rev-vdW-DF2 predicts that S adsorbed on W(100) (1.2 S/nm², most stable site) has a z(S) − z(top atoms of clean surface) of 1.44 angstrom, a closest sulfur–tungsten contact distance of 2.52 angstrom and an atoms-in-molecules (AIM) charge of sulfur of -0.92 e.
rev-vdW-DF2 gives an interstitial S atom just below the stepped (211) surface of iridium (S: 1.4 at./nm², strongest-binding site 2.15–4.3 Å deep) (remark: metastable, as a structure with a displaced host atom lies over 1 eV lower) a z(S) − z(top atoms of clean surface) of -3.63 angstrom, a closest sulfur–iridium contact distance of 2.18 angstrom and an atoms-in-molecules (AIM) charge of sulfur of -0.15 e.